Calculated properties

Crystal; Symmetry; Case; Theory; Calculated energy band gap [eV]
tetragonal Y2SiMoO8; I-4, no. 82; -; DFT-r2SCAN; 2.65
antiperovskite Ti3AlC; -; +2.25% uniaxial strain parallel to [110]; HSEsol; 0.00
monoclinic Ta2Al3; C2/m, no. 12; in the unit cell of V2Al3; DFT-HSE06; 0.00
monoclinic ScBiS2; C2/c, no. 15; -; WC; 0.00